α-cristobalite SiO2(101) with 4.9 single silanols per nm², gain peak (mostly the antisymmetric Si-O stretch of O bonded to two Si) in the infrared difference spectrum (after less before, reacting groups only, field normal to the surface, 20 cm-1 line width) of the step O-H* + SiMe3(OEt) → O-SiMe2(OEt)* + CH4, 1.6 nm² cell / r2SCAN+rVV10 (remark: such values missed their lab check in r2SCAN+rVV10; the product may have lower forms) / harmonic frequency: 1192 cm⁻¹
non-bridging O bonded to one Si near the a-SiO2/1L MoS2 interface, 1.1 Å into the amorphous SiO2 from interface 2, total charge 0, reaction: O-H + H′2 → O-H′ + HH′ / RPBE (remark: one path at one site in one model; the same calculation in HSE06 missed its lab check) / energy of the initial state with respect to a lone neutral passivated site and a free H2 molecule: 0.00 eV / energy of the activated complex (ref. charge-neutral passivated site alone and free H2): 3.04 eV / relative energy of the final state (zero = neutral passivated site alone + H2 gas): 0.07 eV
a-InGaZnO4 at a surface coverage of 6.9 OH/nm², reaction O-H* + ZnMe2 → O-ZnMe* + CH4 (first ligand exchange), 1.16 nm² cell / r2SCAN+rVV10 (remark: one patch of a glass that a learned potential made) / TS bond length of the new H-C bond: 1.33 Å / TS bond length of the new Zn-O bond: 2.86 Å / TS bond length of the scissile O-H bond: 1.33 Å / TS bond length of the scissile Zn-C bond: 2.12 Å / lower limit on ν_i of the TS imaginary mode: 1037 cm⁻¹
adsorbed CuI on θ-CuAl2(101) with mixed Al/Cu termination / rev-vdW-DF2 (remark: this method missed its lab check) / ΔE_ads (negative for stable adsorption): -3.29 eV / formation energy relative to Cu(s), HI(g) and H2(g): -1.63 eV